Calculated properties

Task: estimate the G0W0@ωB97X-D3(BJ)//ωB97X-D3(BJ) result for gaseous SbH(NHMe)2 (name: hydridobis(methylamido)antimony) (remark: not checked against measurements).
Answer: binding energy of occupied level 14 (counted from the highest, with levels of like energy grouped) 26.7 eV

Task: estimate the G0W0@ωB97X-D3(BJ)//ωB97X-D3(BJ) result for gaseous Ga(OH)(Me-amd)2 (name: bis(N,N'-dimethylacetamidinato)(hydroxo)gallium) (remark: not checked against measurements).
Answer: binding energy of occupied level 14 (counted from the highest, with levels of like energy grouped) 14.6 eV, binding energy of occupied level 15 (counted from the highest, with levels of like energy grouped) 14.7 eV, binding energy of occupied level 16 (counted from the highest, with levels of like energy grouped) 15.5 eV, binding energy of occupied level 17 (counted from the highest, with levels of like energy grouped) 16.1 eV, binding energy of occupied level 18 (counted from the highest, with levels of like energy grouped) 16.4 eV and binding energy of occupied level 19 (counted from the highest, with levels of like energy grouped) 17.1 eV

Q: What does G0W0@ωB97X-D3(BJ)//ωB97X-D3(BJ) give for gaseous SnMe3(iPr) (name: isopropyltrimethyltin) (remark: not checked against measurements)?
A: The binding energy of occupied level 14 (counted from the highest, with levels of like energy grouped) is 24.5 eV.

Q: What does G0W0@ωB97X-D3(BJ)//ωB97X-D3(BJ) give for gaseous Al(MeCp)Me2 (name: dimethyl(methylcyclopentadienyl)aluminium) (remark: not checked against measurements)?
A: The binding energy of occupied level 14 (counted from the highest, with levels of like energy grouped) is 17.9 eV, the binding energy of occupied level 15 (counted from the highest, with levels of like energy grouped) is 18.2 eV, the binding energy of occupied level 16 (counted from the highest, with levels of like energy grouped) is 21.3 eV, the binding energy of occupied level 17 (counted from the highest, with levels of like energy grouped) is 21.7 eV, the binding energy of occupied level 18 (counted from the highest, with levels of like energy grouped) is 22.6 eV and the binding energy of occupied level 19 (counted from the highest, with levels of like energy grouped) is 24.1 eV.